HISS predicts that the (100) surface of SrYSe2F (P4/nmm) (8.1 Å film) (remark: doubtful: it includes the strain energy of another functional's geometry) has a surface energy of 0.7 J/m2.
DFT-PBEsol predicts that chalcopyrite CuBSe2 has a volume of 17 Å^3/atom.
vdW-DF-cx gives Ru_{Fe} in hexagonal FeCo5 (#189) (1 in 6) (remark: doubtful) a cell spin magnetic moment of 58.94 μB.
DFT-r2SCAN predicts that the (010) monoclinic ordered Sc0.5Ga0.25Al0.25N surface (#12) (7.7 Å film) has an electron affinity (EA) of 2.7 eV.